Simulation summary

| compound | symmetry | functional | energy of formation [eV/atom] |
|---|---|---|---|
| CaInSn$_{2}$ | P4/mmm, tetragonal | r2SCAN | -0.38 |
| CaTlBi | F$\bar{4}$3m, cubic | r2SCAN | -0.44 |